Compound & Case & Theory & d(O–H) at the transition state for the bond being cleaved [Å] & Transition-state H–O distance for the bond being formed [Å] & Absolute value of the transition-state imaginary frequency, frozen slab [1/cm] & net Bader charge of the adsorbate at the transition state [e] & Zero-point energy correction to the forward activation energy [eV] \\
\hline
CH$_{3}$OH* + O* → CH$_{3}$O* + OH* on Ru(0001) (9.8 O/nm² precoverage) & surface cell area 1.02 nm² & rev-vdW-DF2 & 1.31 & 1.14 & 644 & -0.75 & -0.14 \\